DFT results

HSE06 run on orthorhombic LaThGeSi3 (No. 44) finished: ρ_calc = 6.78 g/cm³, formation energy with respect to competing phases = 41 meV atom⁻¹
HSE06+D3 run on hexagonal HfSn3S8 (hafnium tin sulfide) (No. 186) finished: volume = 22 Å³ per atom
r2SCAN run on orthorhombic samarium dioxycarbonate (Sm2O2(CO3)) (No. 60), (100) surface plane finished: surface energy per unit area = 0.5 J/m2
r2SCAN+rVV10 run on rhombohedral CuIn2Al2F15 (copper indium aluminum fluoride) (No. 167) finished: ρ_calc = 4.50 g/cm³, formation energy with respect to competing phases = 12 meV atom⁻¹, cohesive energy per atom = 4.54 eV per atom
r2SCAN run on Mn2Co3Sb2 (R3m) finished: ρ_calc = 8.69 g/cm³, formation energy with respect to competing phases = 27 meV atom⁻¹, cohesive energy per atom = 3.82 eV per atom, total DOS at the Fermi energy = 0.30 per eV per atom
r2SCAN+rVV10 run on orthorhombic MgInAlS4 (magnesium indium aluminum sulfide) (No. 62), (121) surface plane finished: surface energy per unit area = 0.7 J/m2
r2SCAN run on orthorhombic CaCrB4 (calcium chromium boride) (No. 65) finished: magnetization M = 0.0 μ_B/atom
r2SCAN run on orthorhombic VTcSi4 (vanadium technetium silicide) (No. 65), (100) surface plane finished: E_vac − EF = 4.2 eV
r2SCAN run on orthorhombic OsSbS (No. 61) finished: r2SCAN-calculated ε_inf = 16.14
r2SCAN+rVV10 run on hexagonal Sc4MgCl (scandium magnesium chloride) (No. 187) finished: magnetization M = 0.3 μ_B/atom
the study of adsorption in HSE06 (starting from r2SCAN's structures) run on hexagonal intermetallic TiCu3(0001) (No. 194) (remark: on one of two sides that nearly tie) finished: E_ads(H) from HSE06 = -0.13 eV, atomic hydrogen adsorption energy minus OH adsorption energy with the HSE06 hybrid functional = 0.09 eV
r2SCAN run on tetragonal MnTi3N4 (manganese titanium nitride) (No. 123), neutral nitrogen vacancy (V_{N}) finished: M_tot(with vacancy) − M_tot(pristine) = 0.00 μ_B